Crystal	Symmetry	Functional	Remark	Result
monoclinic MoIr₃Co₂	C2/m	PBEsol	-	isotropic aggregate VP 5.663 km s⁻¹; transverse acoustic velocity vT in polycrystalline form 3.170 km s⁻¹; Debye temperature from elastic wave velocities 445.6 K
tetragonal ordered CdSe₀.₅Te₀.₅	P4̄m2	PET-MAD-S 1.6 (machine-learned potential)	-	volume 32 Å³ per atom
orthorhombic MnFe₅Pd₂	Pmmm	SevenNet-0 (machine-learned potential)	doubtful: it relaxed to a cell whose proportions differ from the given one's by over 8%; without LO-TO splitting	ω_max(Γ) 289 cm-1
BaCuNiF6	C2	r2SCAN	-	cell parameter a 5.451 Å; unit-cell parameter b 8.971 Å; unit-cell parameter c 5.601 Å; density ρ 4.532 g cm⁻³; ⟨dNN⟩ 2.018 Å; cell angle beta (conventional cell) 92.08 deg